First-principles data

OFR2 run on ScAuIn, (11-20) film, about 9 Å thick finished: electronic density of states near the Fermi level (within about 0.2 eV) = 1.009 states/eV per atom
PBEsol run on Ga2La5Sn (I4/mcm, No. 140), neutral Ga-on-Sn antisite (Ga_Sn), supercell size: 32 atoms finished: electronic density of states near the Fermi level (within about 0.4 eV) = 1.174 states/eV per atom
optB88-vdW run on ordered GaP0.75As0.25 (P2221, No. 17), neutral vacant Ga site (Va_Ga) (next to 1 As and 3 P), vs. pure elements, 32 atoms/cell (remark: doubtful: it includes the strain energy of another functional's geometry) finished: defect formation energy = 3.4 eV
LAK run on PbRhSn (Ima2, No. 46) finished: electronic density of states near the Fermi level (within about 0.4 eV) = 0.445 states/eV per atom
MACE-MPA-0 (machine-learned potential) run on AuPt3 (Pm-3m, No. 221), Cu substitutional on Au (Cu_Au), 1/8 substitution finished: ΔE_sub = -0.6 eV
SevenNet-l3i5 (machine-learned potential) run on Hf2Ni2GaSb (I-42d) finished: VRH shear modulus G = 39.06 GPa, E_VRH = 107.0 GPa, single-crystal elastic constant C11 = 207.9 GPa, single-crystal elastic constant C12 = 99.72 GPa, single-crystal elastic constant C13 = 102.4 GPa, single-crystal elastic constant C33 = 211.6 GPa
PBEsol run on TiTa4Mn5 (P4/mmm), (110) surface, 6.4 Å film finished: specific surface energy = 3.1 J/m^2
HSE06 run on AcAsOZn (P4/nmm, No. 129) finished: theoretical VBM–CBM gap = 1.2 eV
r2SCAN run on MnNi2Re5Si8Y4 (I-42m, No. 121) finished: net magnetic moment μ = 0.2 μ_B/atom
PBEsol run on NbW4 (C2/m) finished: electronic density of states near the Fermi level (within about 0.2 eV) = 0.398 states/eV per atom, VRH shear modulus G = 138.8 GPa, E_VRH = 359.8 GPa, isotropic Poisson ratio (VRH) = 0.296, aggregate compressional wave velocity V_P = 5.276 km/s, transverse elastic wave velocity in the polycrystal = 2.839 km/s
PBEsol run on YGaSe2 (R-3m), neutral Se-on-Ga antisite, 28-atom cell, from the pure elements finished: defect formation energy = 2.7 eV
r2SCAN run on Pd3Pt12V (P4/mmm, No. 123), Au substitutional on Pt (Au_Pt) (site 3 of 5), 2.08% Au substitution finished: electronic density of states near the Fermi level (within about 0.4 eV) = 1.285 states/eV per atom
PBEsol run on AsCoV (Pnma, No. 62), (001) face, film thickness 10.3 Å finished: average nearest-neighbor distance ⟨d_NN⟩ = 2.342 angstrom, extent of the slab's atomic coordinates along the surface normal = 9.100 angstrom, shortest interatomic distance d_min = 2.243 angstrom
DD-PBE0 run on NaPSe3 (P-1, No. 2), neutral vacant Se site (Va_Se) (site 2 of 3), supercell size: 30 atoms finished: theoretical largest gap near E_F = 1.776 eV, theoretical energy gap between occupied and unoccupied states = 1.776 eV
HSE06 run on AuCa8Pt5 (I-4, No. 82), neutral vacant Pt site (Va_Pt) (site 1 of 2), supercell size: 28 atoms finished: electronic density of states near the Fermi level (within about 0.4 eV) = 0.359 states/eV per atom
r2SCAN run on CdIn2SnO6 (R3), Si substituting for In (site 1 of 2), 1 in 6 finished: lattice parameter along the a axis = 5.430 angstrom, lattice parameter c = 14.71 angstrom, average distance from the impurity site to the 6 nearest atoms = 1.871 angstrom, atomic volume change ΔΩ/Ω_0 = -2.530 %